Computed values

PET-MAD-S 1.6 (machine-learned potential) gives HgZnS2 (P3m1) (remark: without LO-TO splitting) a highest zone-center phonon of 323 cm-1.
PET-OMat-S (machine-learned potential) gives FeNiB2 (Pmc2_1, no. 26) ([010] axis strained uniaxially by -0.8%) an energy relative to the unstrained cell of 0.567 meV/atom and a uniaxial stress, positive in tension of -2.850 GPa.